At the MACE-MPA-0 (machine-learned potential) level, rhombohedral USn (R-3m) (+2.4% uniaxial strain along [0001], other dimensions held) shows a lowest optical-branch frequency at the BZ center (negative for an imaginary mode) of 69.31 cm-1.